Simulation summary

Task: estimate the PBEsol result for Hf₄CrN₅ in R3̄m.
Answer: net magnetic moment μ 0.2 Bohr magnetons per atom

Q: What does r2SCAN give for LaMnAl in Imma?
A: The net magnetic moment μ is 0.0 Bohr magnetons per atom.

Task: estimate the LDA+U result for americium trichloride in P6₃/m.
Answer: net magnetic moment μ 1.5 Bohr magnetons per atom

Task: estimate the r2SCAN result for Sc2TiGe in Cmcm.
Answer: net magnetic moment μ 0.9 Bohr magnetons per atom